{"compound": "LaLuAl2O6", "space_group": "R32", "method": "MACE-MPA-0 (machine-learned potential)", "formation energy from the elements [eV atom⁻¹]": -3.44}
{"compound": "Zr2WSiO8", "space_group": "R3m", "method": "DFT (r2SCAN)", "formation energy from the elements [eV atom⁻¹]": -2.75}
{"compound": "WTiCSi", "space_group": "R3m", "method": "PET-MAD-S 1.6 (machine-learned potential)", "formation energy from the elements [eV atom⁻¹]": -0.44}
{"compound": "Li3Mg2Bi2", "space_group": "C2/m", "method": "PET-MAD-S 1.6 (machine-learned potential)", "formation energy from the elements [eV atom⁻¹]": -0.15}